Calculated properties

[RPBE] C-doped Σ9 (221)[1-10] symmetric tilt grain boundary of fcc Ir, A = 0.89 nm² per solute (remark: the same calculation in r2SCAN missed its lab check): segregation energy from an interstitial site in bulk Ir (negative if bound) (most stable site) = -1.52 eV